low-density non-crystalline InGaZnO4 (mass density 5.53 g/cm³), O atom (bonded to 1 In and 3 Zn at 1.93 to 2.10 Å), melt-quench model no. 3, without defects by LAK on r2SCAN geometries (remark: such values missed their lab check; a learned potential made the glass) => nuclear quadrupole coupling constant C_Q of ¹⁷O 1.80 MHz